DFT results

Formula, Symmetry, Case, Functional, Result
ScBi2S4Cl, C2/m, -, DFT-PBEsol, heat of formation -1.00 eV per atom
CaCu2O3, Pmmn, "Pd substituting for Cu, 1 in 16", DFT-PBEsol, density of electronic states g(E) within roughly 0.4 eV on either side of the Fermi level 0.280 states/eV per atom
MAX-phase Ta2GaC, -, "vanadium dopant on a tantalum site, 1-in-16 replacement", DFT-r2SCAN, density of electronic states g(E) within roughly 0.4 eV on either side of the Fermi level 0.360 states/eV per atom
La2Ir2Al3, C2/m, -, DFT-HSE06, average volume per atom 20.8 Å³/atom